## monoclinic Ga2O3, S(O)-Zn(Ga), charge state +3, 6-fold coordinated Ga site and 4-fold coordinated O site, C1 symmetry but close to Cs
PBEsol at r²SCAN's lattice results
mean distance from S to 2 O neighbours (for the defect's S): 1.586 Å